With r2SCAN meta-GGA, we obtain for NiCoTe2 [P-3m1] a volume of 18.6 Å³ per atom.

With DFT (PBE), we obtain for rhombohedral Bi a magnetic moment of 0.00 μB per atom.

Calculations on CsRb2TaTe5 [P1] with r2SCAN+rVV10 yield a theoretical band gap of 0.00 eV.

With r2SCAN meta-GGA, we obtain for Cr2F7 [P-1] a density of 3.83 g/cm³, an energy above competing phases of 48 meV/atom and a cohesive energy of 4.29 eV/atom.

With HSE06 hybrid DFT, we obtain for Al3RhO6 [R-3] a theoretical least direct gap of 3.85 eV.

With r2SCAN+rVV10, we obtain for Sr3Ir2O9 [Cm] a largest atomic moment of 0.93 μB, a magnetisation of 0.00 T and a lead of parallel spins over the best other order of -134 meV per magnetic atom.

With HSE06 hybrid DFT, we obtain for BaSrOSe [P4/nmm] a theoretical band gap of 2.99 eV.

With DD-r2SCANH with spin-orbit coupling, we obtain for PTeO3F3 [Cc] an excess of the least direct gap over the band gap by DD-r2SCANH of 0.05 eV.

Calculations on Ni3Te4 [Fd-3m] with DFT (PBE) yield a density of 7.37 g/cm³, an energy above competing phases of -7 meV/atom, a cohesive energy of 3.62 eV/atom and a states at Fermi level of 0.69 per eV per atom.

With r2SCAN+rVV10, we obtain for Ca2GeICl4 [P-3m1] a density of 2.99 g/cm³, an energy above competing phases of 47 meV/atom and a cohesive energy of 4.02 eV/atom.

With r2SCAN meta-GGA, we obtain for LiTi2Tc [Fm-3m] a formation energy of -0.14 eV per atom.

Calculations on VMo3O6 [R32] with r2SCAN+U yield a magnetic moment of 0.00 μB per atom.

Calculations on Na2MgMnSe4 [C2/m] with r2SCAN meta-GGA yield a largest atomic moment of 3.49 μB, a magnetisation of 0.20 T, a size of the spin polarisation at Fermi level of 78 % and a lead of parallel spins over the best other order of 5.7 meV per magnetic atom.

With r2SCAN meta-GGA, we obtain for La2AlGe2 [Amm2] a density of 5.97 g/cm³, an energy above competing phases of 20 meV/atom, a cohesive energy of 4.68 eV/atom and a states at Fermi level of 0.40 per eV per atom.

Calculations on SbAsClF7 [P-1] with r2SCAN+D4 yield a formation energy of -2.18 eV per atom.

Calculations on GaPO4 [I41/amd] with DFT (PBE) yield a density of 4.66 g/cm³, an energy above competing phases of 259 meV/atom and a cohesive energy of 4.95 eV/atom. Experiment gives GaPO4 (P3121) a density of 3570 kg/m³.

Calculations on Ba2AcBiO6 [R-3] with r2SCAN meta-GGA yield a density of 7.57 g/cm³, an energy above competing phases of -41 meV/atom and a cohesive energy of 5.25 eV/atom.

With DFT (PBE), we obtain for MnFeCo2P2 [Pmn21] a largest atomic moment of 2.62 μB, a magnetisation of 0.89 T, a size of the spin polarisation at Fermi level of 18 % and a lead of parallel spins over the best other order of 123 meV per magnetic atom.

With r2SCAN meta-GGA, we obtain for Be2OF2 [I-4m2] a volume of 8.6 Å³ per atom.

Calculations on Cs3NbIn2Sn3 [Cmcm] with r2SCAN meta-GGA yield a magnetic moment of 0.00 μB per atom.

Calculations on FeSnGe [P4/mbm] with r2SCAN meta-GGA yield a density of 8.12 g/cm³, a cohesive energy of 3.77 eV/atom and a states at Fermi level of 0.188 per eV per atom.

Calculations on Sn3(P2S6)S [R3] with HSE06 hybrid DFT yield a theoretical least direct gap of 2.03 eV.

With DFT (PBE), we obtain for Sr2Pt2In [C2/c] a magnetic moment of 0.00 μB per atom.

With HSEsol, we obtain for BaZnOTe [Cmcm] a volume of 22.7 Å³ per atom.